DFT results

We ran GGA-PBEsol on cubic NbHf3CN3 [No. 221] and found that its bulk modulus B0 is 292 GPa.
We ran GGA-PBEsol on cubic Ru7Co [No. 225] and found that its bulk modulus B0 is 333 GPa.
When tetragonal FeMnS2 [No. 115] is calculated with rVV10 (remark: doubtful), the bulk modulus B0 is 32 GPa.
We ran PET-OMat-S (machine-learned potential) on Mg2Zn3CdSe2Te4 [C2] and found that its bulk modulus B0 is 41 GPa.
We ran HSE on monoclinic PbSnCu4Te6 [No. 8] and found that its bulk modulus B0 is 46 GPa.
We ran GGA-PBEsol on hexagonal ZnIr3 [No. 187] and found that its bulk modulus B0 is 301 GPa.
When monoclinic Al2GaScN4 [No. 8] is calculated with r²SCAN, the bulk modulus B0 is 185 GPa.
When trigonal BiMgCsBr6 [No. 149] is calculated with SevenNet-0 (machine-learned potential), the bulk modulus B0 is 11 GPa.
When RbCsMgBr4 [I4mm] is calculated with PET-OMat-S (machine-learned potential), the bulk modulus B0 is 14 GPa.
When rhombohedral Pb4KCs3O6 [No. 146] is calculated with HSE, the bulk modulus B0 is 17 GPa.
We ran MACE-MPA-0 (machine-learned potential) on tetragonal PtRh2Ir [No. 139] and found that its bulk modulus B0 is 311 GPa.
When BaMg2As2 [Fddd] is calculated with GGA-PBEsol, the bulk modulus B0 is 47 GPa.